compound	symmetry	system	method	remark	magnetic moment [Bohr magnetons per atom]
trigonal Bi2TbLi3	#164	-	EV93	-	0.97
trigonal CrCdTlCl6	#149	(11-20) face, film thickness 13.0 Å	DFT (PBEsol)	-	0.33
tetragonal Rh3Mn2Mg	#123	-	hybrid DFT (HSE06)	-	1.64
SnCo	-	film, in (10-10) orientation,, thickness ≈ 10 Å, Si substituted for the outermost Sn	PBEsol+SOC	-	0.12
hexagonal Pt5Fe	#189	-	r²SCAN+rVV10	-	0.90
hexagonal Cd3Gd	#194	-	HLE17	-	1.83
PdCo2Ge2	P4/mbm	(101) surface, 8.8 Å film	HISS	-	0.63
AlCoFe4	-	film, in (110) orientation,, thickness ≈ 8 Å, In substituted for the outermost Al	DFT (r2SCAN)	-	2.07
MnO2	I4/m	-	DFT (r2SCAN)	not the ground state	1.00
UCrO4	P21/c	(001) surface, 10.7 Å film	DFT (PBEsol)	-	0.67
monoclinic Ni2Pt5Co2Fe	#10	(110) face, film thickness 6.9 Å	DFT (r2SCAN)	-	1.16
WIrCo2	Cmcm	-	r²SCAN+rVV10	-	0.42
tetragonal NiCo3Mn4	#139	(100) face, film thickness 8.0 Å	DFT (r2SCAN)	-	2.53
PtNiCu3	Imm2	(010) surface, 5.3 Å film	DFT (r2SCAN)	-	0.13
monoclinic CoMg4	#15	(001) face, film thickness 7.8 Å	hybrid DFT (HSE06)	-	0.28
monoclinic VHfO4	#14	(001) face, film thickness 4.9 Å	DFT (PBEsol)	-	0.16